Simulation summary

compound	symmetry	method	result
Cs2Na3TlO4	P21/c	r²SCAN	electron mass (at 24° from [101]) 0.40 m_e; electron mass (across that direction) 0.46 m_e
VTl₂Cl₄	I4/mmm	r2SCAN+U+rVV10	band centre from the valence band top (filled shells, Cl 3p) -3.39 eV
TaPt8Ga2	C2/m	r²SCAN	interband ε2 (0.5 eV) 82; interband ε2 (0.75 eV) 46; interband ε2 (1 eV) 35; interband ε2 (1.25 eV) 30; interband ε2 (1.5 eV) 29; interband ε2 (2 eV) 26
In₄Fe₂Y₅	Pbam	r²SCAN	volume 24 Å³ per atom
YAuIn	P63/mmc	r²SCAN	width of hyperbolic range 0.00 eV; mean interband ε2 from 800 to 2500 nm 22
hP16-tungsten triboride	-	r²SCAN	plasma frequency 2.89 eV; rms Fermi velocity 6.79 ×10⁵ m/s; resistivity times mean free path 41.1 ×10⁻¹⁶ Ω m²; lowest plasma frequency 2.53 eV; highest plasma frequency 3.50 eV; resistivity times mean free path along best axis 28.2 ×10⁻¹⁶ Ω m²
Sn₂CaS₄	Pnma	r2SCAN+rVV10	volume 27 Å³ per atom
Y3Sc3In2	Pmmm	r²SCAN	electrons per atom (filled shells, Y 4d) 2.2; band centre from the Fermi level (filled shells, Y 4d) -1.31 eV; electrons per atom (filled shells, Sc 3d) 1.7; band centre from the Fermi level (filled shells, Sc 3d) -0.96 eV; electrons per atom (filled shells, In 5s) 1.2; band centre from the Fermi level (filled shells, In 5s) -5.78 eV